compound & space group & theory & result & experiment \\
\hline
AcBaTe$_4$ & P4mm & r2SCAN+rVV10 & D$_{calc}$ 6.83 g/cm^3; energy above the convex hull of competing phases 43 meV/atom; energy of cohesion 4.20 eV/atom; electronic DOS g(E$_F$) 0.53 per eV per atom & - \\
LiMoO$_6$Ta & P31c & r²SCAN & D$_{calc}$ 6.44 g/cm^3; energy of cohesion 6.09 eV/atom & - \\
elpasolite Rb$_{2}$KCoF$_{6}$ & - & r²SCAN & D$_{calc}$ 3.91 g/cm^3; energy above the convex hull of competing phases -27 meV/atom; energy of cohesion 4.01 eV/atom & - \\
Al$_3$RbTe$_5$ & Cm & r2SCAN+rVV10 & D$_{calc}$ 4.21 g/cm^3; energy of cohesion 3.42 eV/atom & - \\
NbO$_5$Ta & Pmn2$_1$ & PBE+D3 & D$_{calc}$ 5.98 g/cm^3 & - \\
tolovkite (IrSSb) & P2$_1$3 & r²SCAN & D$_{calc}$ 10.26 g/cm^3; energy above the convex hull of competing phases -110 meV/atom; energy of cohesion 4.80 eV/atom & density 10.5 g/cm³ (tolovkite, calculated from X-ray cell) \\
Br$_5$In$_4$Rb & R$\bar{3}$m & r2SCAN+rVV10 & D$_{calc}$ 4.33 g/cm^3; energy above the convex hull of competing phases 73 meV/atom; energy of cohesion 2.81 eV/atom & - \\
LuCu2Ge2 & I4/mmm & r²SCAN & D$_{calc}$ 9.19 g/cm^3; energy above the convex hull of competing phases 6 meV/atom; energy of cohesion 4.44 eV/atom; electronic DOS g(E$_F$) 0.18 per eV per atom & - \\